Simulation summary

4H-SiC in P6_3mc, Mg–F complex (MgSi–FC) / HSE06 / μ_spin(q = +1): 0 Bohr magnetons / μ_spin(q = -1): 0 Bohr magnetons
rutile SnO2, vacancy–Ta complex (VSn–TaSn) / HSE06 (remark: the host may rearrange around Ta_Sn–v_Sn(0); Ta_Sn–v_Sn can rearrange into a lower defect) / μ_spin(q = 0): 1 Bohr magnetons
2H-AlN, vacancy–O complex (VAl–ON) / HSE06 (remark: another spin is within 0.1 eV) / μ_spin(q = +1): 1 Bohr magnetons / μ_spin(q = 0): 2 Bohr magnetons
wurtzite ZnO in P63mc, Al on Zn's site next to Si on Zn's site / HSE06 / μ_spin(q = +3): 0 Bohr magnetons
polar orthorhombic HfO2 in Pca2_1, Ta-for-Hf substitution (TaHf) / HSE06 (remark: some electrons of Ta_Hf(-4) may be the host's own) / μ_spin(q = -4): 1 Bohr magnetons
wurtzite GaN in P63mc, O on N's site next to Zn on Ga's site / HSE06 / μ_spin(q = 0): 0 Bohr magnetons
cubic InP in F-43m, vacancy–N complex (VIn–NP) / HSE06 (remark: N_P–v_In can rearrange into a lower defect) / μ_spin(q = -2): 1 Bohr magnetons / μ_spin(q = -3): 0 Bohr magnetons
Si-I, Ni–N complex (Ni_i–N_Si) / HSE06 / μ_spin(q = +1): 0 Bohr magnetons
HfZrO4 in Pc, Si–F complex (SiHf–FO), alloy in an ordered configuration / HSE06 (remark: some electrons of F_O–Si_Hf(-5) may be the host's own; F_O–Si_Hf(-5) may not be converged) / μ_spin(q = -5): 0 Bohr magnetons
2H-MoS2, vacancy–Cl complex (VMo–ClS) / HSE06 (remark: another spin is within 0.1 eV) / μ_spin(q = -1): 0 Bohr magnetons
hafnon (HfSiO4), Ti–B complex (TiHf–BSi) / HSE06 (remark: the host may rearrange around B_Si–Ti_Hf(+2)) / μ_spin(q = +2): 3 Bohr magnetons
hexagonal La2O3 in P-3m1, Si–Hf complex (SiLa–HfLa) / HSE06 (remark: Hf_La–Si_La(-2) has rearranged away from the named sites; the host may rearrange around Hf_La–Si_La(-2)) / μ_spin(q = -2): 2 Bohr magnetons